At the HSE level, Ga on Zr's site next to N on O's site in monoclinic ZrO2 (P21/c) (charge +3, spin 1/2, on the O site with 3 Zr at a mean 2.09 Å, about C1 symmetry, nucleus: Ga with 4 O at 1.86 to 1.97 Å and 1 N at 1.94 Å, part of the defect, 1.94 Å from the atom with the most spin) (remark: the isotropic part lacks core polarization) shows a gallium-69 hyperfine parameter along the principal axis of weakest coupling of 87.2 MHz, a ⁶⁹Ga A-tensor eigenvalue of intermediate magnitude of 87.9 MHz and a gallium-69 hyperfine parameter along the principal axis of strongest coupling of 122 MHz. At the HSE level, a complex of Mn incorporated on the Ga sublattice and O incorporated on the N sublattice (MnGa–ON) in wurtzite gallium nitride (charge +1, spin 2, about Cs symmetry, nucleus: Ga with 4 N at 1.93 to 1.95 Å, 3.23 Å from the atom with the most spin, mean of 2 alike) (remark: the isotropic part lacks core polarization) shows a gallium-69 hyperfine parameter along the principal axis of weakest coupling of 13.8 MHz, a ⁶⁹Ga A-tensor eigenvalue of intermediate magnitude of 14.6 MHz and a gallium-69 hyperfine parameter along the principal axis of strongest coupling of 17.6 MHz. According to HSE, a complex of Cl incorporated on the O sublattice and Ga incorporated on the Al sublattice (ClO–GaAl) in α-alumina (R-3c) (charge +2, spin 1/2, about C1 symmetry, nucleus: Ga with 4 O at 1.80 to 2.11 Å and 1 Cl at 2.33 Å, part of the defect, 2.63 Å from the atom with the most spin) (remark: the isotropic part lacks core polarization) has a gallium-69 hyperfine parameter along the principal axis of weakest coupling of -18.7 MHz, a ⁶⁹Ga A-tensor eigenvalue of intermediate magnitude of -20.2 MHz and a gallium-69 hyperfine parameter along the principal axis of strongest coupling of -20.6 MHz. According to HSE, Sr incorporated on the Ga sublattice (SrGa) in monoclinic gallium oxide (charge 0, spin 1/2, on the Ga site with 6 O at a mean 2.00 Å, about C1 symmetry, nucleus: Ga with 6 O at 1.93 to 2.09 Å, 2.09 Å from the atom with the most spin) (remark: a lower, rearranged state exists; the isotropic part lacks core polarization) has a gallium-69 hyperfine parameter along the principal axis of weakest coupling of -31.3 MHz, a ⁶⁹Ga A-tensor eigenvalue of intermediate magnitude of -32.6 MHz and a gallium-69 hyperfine parameter along the principal axis of strongest coupling of -33.0 MHz. At the HSE level, Mg on Ga's site next to interstitial H in zinc-blende GaAs (F-43m) (charge -1, spin 1/2, about Cs symmetry, nucleus: Ga with 4 As at 2.44 to 2.46 Å, 7.95 Å from the atom with the most spin) (remark: this charge is never the stable one; not fully relaxed; the isotropic part lacks core polarization) shows a gallium-69 hyperfine parameter along the principal axis of weakest coupling of 167 MHz, a ⁶⁹Ga A-tensor eigenvalue of intermediate magnitude of 169 MHz and a gallium-69 hyperfine parameter along the principal axis of strongest coupling of 185 MHz. At the HSE level, a complex of Ga incorporated on the Mg sublattice and Sc incorporated on the Mg sublattice (GaMg–ScMg) in magnesium oxide (Fm-3m) (charge +1, spin 1/2, about C2v symmetry, nucleus: Ga with 4 O at 2.02 to 2.17 Å, part of the defect and with the most spin) (remark: this charge is never the stable one; the isotropic part lacks core polarization) shows a gallium-69 hyperfine parameter along the principal axis of weakest coupling of 7609 MHz, a ⁶⁹Ga A-tensor eigenvalue of intermediate magnitude of 7612 MHz and a gallium-69 hyperfine parameter along the principal axis of strongest coupling of 7674 MHz. At the HSE level, Ga on In's site next to Zn on In's site in bixbyite In2O3 (Ia-3) (charge 0, spin 1/2, on the In site with 6 O at a mean 2.18 Å and the In site with 6 O at a mean 2.19 Å, about C1 symmetry, nucleus: Ga with 6 O at 1.97 to 2.12 Å, part of the defect, 2.12 Å from the atom with the most spin) (remark: a lower, rearranged state exists; the isotropic part lacks core polarization) shows a gallium-69 hyperfine parameter along the principal axis of weakest coupling of -41.8 MHz, a ⁶⁹Ga A-tensor eigenvalue of intermediate magnitude of -43.5 MHz and a gallium-69 hyperfine parameter along the principal axis of strongest coupling of -44.3 MHz. At the HSE level, a complex of a vacant P site and a H interstitial defect (Va_P–H_i) in cubic gallium phosphide (charge +1, spin 1/2, about Cs symmetry, nucleus: Ga with 4 P at 2.36 Å, 3.86 Å from the atom with the most spin) (remark: this charge is never the stable one; the isotropic part lacks core polarization) shows a gallium-69 hyperfine parameter along the principal axis of weakest coupling of 81.6 MHz, a ⁶⁹Ga A-tensor eigenvalue of intermediate magnitude of 83.3 MHz and a gallium-69 hyperfine parameter along the principal axis of strongest coupling of 98.4 MHz. According to HSE, a complex of Li incorporated on the Zn sublattice and Li incorporated on the Zn sublattice (LiZn–LiZn) in IGZO (P2/m) (Ga and Zn ordered in rows, charge -1, spin 1/2, about Cs symmetry, nucleus: Ga with 4 O at 1.84 to 1.86 Å, 2.64 Å from the atom with the most spin) (remark: the isotropic part lacks core polarization) has a gallium-69 hyperfine parameter along the principal axis of weakest coupling of -36.7 MHz, a ⁶⁹Ga A-tensor eigenvalue of intermediate magnitude of -37.3 MHz and a gallium-69 hyperfine parameter along the principal axis of strongest coupling of -37.8 MHz. According to HSE, C on Si's site next to Ga on Si's site in 4H-SiC (P63mc) (4H polytype, charge 0, spin 1/2, on the hexagonal site of Si and the quasi-cubic site of Si, about Cs symmetry, nucleus: Ga with 4 C at 1.97 to 2.20 Å, part of the defect, 2.2 Å from the atom with the most spin) (remark: the isotropic part lacks core polarization) has a gallium-69 hyperfine parameter along the principal axis of weakest coupling of -108 MHz, a ⁶⁹Ga A-tensor eigenvalue of intermediate magnitude of -212 MHz and a gallium-69 hyperfine parameter along the principal axis of strongest coupling of -214 MHz.